First-principles data

crystal, space group, system, theory, remark, result, expt.
Ba3AgCoFeO8, Cm, -, r²SCAN+U, -, average volume per atom 15.6 Å^3/atom, -
Ca2LuNbO6, R3, -, r²SCANh, -, computed lowest direct bandgap 5.22 eV; ρ 5.63 g/cc; formation energy with respect to competing phases 15 meV atom⁻¹, -
SbSeBr, Pnma, -, r²SCAN+D4, -, magnetic moment per atom 0.00 Bohr magnetons per atom, -
Cs2CuGaCl6, Imm2, -, r²SCAN+rVV10, -, ρ 3.94 g/cc; formation energy with respect to competing phases 46 meV atom⁻¹; E_coh per atom 3.33 eV per atom, -
ErBi2O4Cl, P4/mmm, -, PBE, -, ρ 8.33 g/cc; formation energy with respect to competing phases -55 meV atom⁻¹, -
Li4MgCo3O8, R-3m, -, r²SCAN+U, -, E_f -1.84 eV per atom, -
Cr4CoAs4, I4/m, -, PBEsol, the magnetic order is undecided, magnetic moment per atom 0.09 Bohr magnetons per atom, -
Ba2IrNbO6, Fm-3m, -, r²SCAN, -, computed lowest direct bandgap 1.70 eV, -
LuPaIr2, Amm2, -, PBE, -, E_f -0.90 eV per atom, -
K2NaSb, P42/mmc, -, r²SCAN+rVV10, -, E_f -0.54 eV per atom, -
ClO2F, P-1, -, r²SCAN+rVV10, -, E_f -0.31 eV per atom, -
Ce3AcTe2F8, P-6m2, -, r²SCAN+U, the magnetic order is undecided, magnetic moment per atom 0.21 Bohr magnetons per atom, -
Na2O, P4/nmm, -, HSE06, -, computed lowest direct bandgap 3.25 eV, -
LiNiO2, P21/c, -, r²SCAN+U, -, average volume per atom 8.4 Å^3/atom, -
CuScSe2, P3m1, -, r²SCAN+D4, -, average volume per atom 20.7 Å^3/atom, -
gamma-Na2MoO4, -, -, r²SCAN, -, magnetic moment per atom 0.00 Bohr magnetons per atom, -
Cs2CO3, P63/mmc, -, r²SCAN, -, magnetic moment per atom 0.00 Bohr magnetons per atom, -
Sr2CrZrO6, Fm-3m, -, r²SCAN+U, -, current spin polarization along the optimal direction 0.0 %; maximum altermagnetic splitting ΔE_max 0.00 eV; avg. altermagnetic splitting ΔE_avg 0.000 eV, -
FeCl3, Cm, -, r²SCAN+rVV10, -, E_f -1.11 eV per atom, "FeCl3 (BiI3 type, R-3): formation enthalpy -95.46 kcal/mol (298 K)"
YHSe, P-6m2, -, "diffusion Monte Carlo on cohesion (with LDA's fixed nodes, against r²SCAN+rVV10)", -, DMC correction to the cohesive energy -0.03 eV per atom, -
kappa-phase Hf9Re4B, -, -, r²SCAN, -, average volume per atom 18.7 Å^3/atom, -
RbV3O6, P-1, -, r²SCAN+U, -, E_f -2.42 eV per atom, -
La2MnCrO6, P-1, -, r²SCAN, -, highest magnetic moment on any atom 3.18 μB; J_s 0.00 T; ferromagnetic stabilization energy relative to the lowest competing magnetic order -40 meV per magnetic atom, -
rutile MnF2, -, -, r²SCAN+U, -, ρ 3.89 g/cc, density 3.98 g/cm³ (given as specific gravity)
EuSiSe3, P21, -, "r²SCAN+U, with Eu²⁺ and U = 5 eV", -, energy position of the first unoccupied 4f state from r²SCAN+U 9.8 eV; top of the occupied 4f states (r2SCAN+U) -0.7 eV, -
ZrCl2, C2/m, -, "a learned potential, which relaxed it where DFT didn't", -, "MLFF-relaxed volume 22.90 Å^3/atom; formation energy (MLIP relaxation, no DFT) -1.802 eV per atom", -
Ho2Lu4O9, Cm, -, HSE06, 4f levels left out, computed lowest direct bandgap 5.60 eV, -
Rb2AgIrBr6, Fm-3m, -, r²SCAN+rVV10, -, average volume per atom 29.2 Å^3/atom, -
HfOS, P63mc, -, r²SCAN+rVV10, -, ρ 7.36 g/cc; E_coh per atom 6.83 eV per atom, -
Na3SnIrO5, C2/m, -, r²SCAN, -, E_f -1.60 eV per atom, -
Y2Ir3Ga3, Im-3m, spin-paired calculation, r²SCAN, -, ρ 10.36 g/cc; E_coh per atom 5.48 eV per atom; density of states at the Fermi energy 0.50 per eV per atom, -
ullmannite-type BiIrSe, -, -, HSE06, -, computed lowest direct bandgap 1.61 eV, -